Si(100)-p(2×2) (clean, buckled dimers), N atom (bonded to H, N and C) of intact adsorbed benzotriazole, 0.85 nm⁻² coverage by r²SCAN ΔSCF on r²SCAN+rVV10 geometries (remark: its lab check passed, but had no case like this; less sure, as electrons probably drifted into a level that the hole pulls down) -> N 1s core ionization energy (relative to the vacuum level of the surface with no adsorbate, calibrated using one experimental peak) 406.91 eV
gaseous SiH(NEt2)2, name: bis(diethylamido)hydridosilicon by ωB97M-V without VV10//ωB97X-D3(BJ) -> dipole moment μ 1.34 D
C15 ScIr2 (Fd-3m), cell and coordinates from the r²SCAN meta-GGA by LAK (remark: the lattice has imaginary phonons at 295 K in one or more functionals) -> ⟨vF⟩ 3.11 ×10⁵ m/s
Mg-doped polar orthorhombic HfO2 (Pca2₁) with Mg on 6.25% of cation sites and charge-compensating vacancies on 3.12% of O sites, σ = 0, one Hf30Mg2O62 SQS supercell, coherent polarization reversal with polar/spacer layer exchange by DFT (LDA) (remark: not checked against measurements) -> ΔE(reversed − initial), same dopant site occupancy 40.1 meV per formula unit, spontaneous polarisation along c, taken as half the switched charge 48.8 μC/cm²
amorphous TiO2 with 4.1 OH per nm², tetrakis(dimethylamido)hafnium adsorbed on a full inhibitor layer of 3-hexyne (bound by hexyne + H* → C6H11*; 2.7 per nm²), less one molecule per cell,, 1.46 nm² cell by rev-vdW-DF2//r²SCAN+rVV10 (remark: not checked against measurements; it binds more strongly between the inhibitors; one patch of a glass that a learned potential made) -> non-dissociative adsorption energy (negative if bound) -0.70 eV
amorphous InGaZnO4 generated with a cooling rate of 270 K/ps, O atom (bonded to 1 In and 3 Zn; 3.99 Å from the defect) at an O vacancy holding one H (charge -1; as H on metal; the missing O was bonded to 1 In and 3 Zn; nearest metals In at 1.6 Å, In at 1.8 Å, Zn at 2.0 Å, Zn at 3.6 Å and In at 3.9 Å) by DFT-r2SCAN (remark: not checked against measurements; a learned potential made the glass; metals trap two of the electrons, and in HSE06 such forms are almost never as stable as charge +1; includes a lasting rearrangement of the glass; without the cell's charged background, about 0.2 eV higher per unit of positive charge; with the core hole its sign may differ) -> initial-state O 1s core-level binding energy shift relative to the O average in the defect-free film -0.14 eV, O 1s binding energy shift in the initial-state approximation, relative to the same atom without the defect 0.18 eV
amorphous WO3 with an OH density of 4.1 nm⁻², as a model of native W oxide, reaction O-H* + Ru(acac)2(CO)2 → O-Ru(acac)(CO)2* + Hacac (Ru(acac)2(CO)2 = bis(acetylacetonato)dicarbonylruthenium), lateral cell area: 1.46 nm² by ωB97M-V//r²SCAN+rVV10 (remark: r2SCAN+rVV10 missed its lab check on barriers; a higher saddle may lie on the way; one patch of a glass that a learned potential made; the saddle covers only part of the step) -> apparent barrier (transition state vs. separated reactants) -0.66 eV
the gas-phase reaction Hf(CH3)2Cp2 + Si(NH2)4 → Hf(NHSi(NH2)3)(CH3)2Cp + CpH, second reactant: a molecular model of an amino group; surface modeled: silicon nitride by ωB97M-V//ωB97X-D3(BJ) (remark: not checked against measurements; another of the model's groups binds in the highest saddle, which may lie too low) -> ΔH‡ (298 K, singlet path, vs. separated reactants) 97.9 kJ/mol
2H-WSe2, Cd_W by DD-RSH-CAM (remark: a charge may not be stable) -> highest stable charge q 1 e
Ag at the Σ11 [1-10] symmetric tilt grain boundary with (332) boundary plane in fcc Cu, 0.83 solutes per nm² of boundary by RPBE (remark: the same calculation in r2SCAN missed its lab check) -> ΔE_seg of the lowest-energy segregation site vs. the most stable bulk Cu site (negative = favourable) -0.39 eV
cubic CoSi2 (Fm-3m), Ag diffusion by exchange with a vacancy, Si-substitutional, in a pair with V_Si, rich limits at Δμi = 0 or zero vacancy formation energy, whichever is reached first, without other compounds by RPBE on r²SCAN geometries (remark: the same calculation in r2SCAN missed its lab check; a structure wasn't relaxed in its final electronic state; an upper bound; diffusion in real samples may be far faster) -> Q with thermal equilibrium vacancies (Co-rich limit) 2.03 eV, Q with thermal equilibrium vacancies (Si-rich limit) 2.65 eV
gas-phase Sn(CH3)4 + AlH3 ligand-exchange product complex before dissociation into SnH(CH3)3 and AlH2(CH3), 2S+1 = 1 by ωB97M-V//ωB97X-D3(BJ) (remark: not checked against measurements) -> enthalpy at 298 K with respect to the infinitely separated reactants -58.0 kJ/mol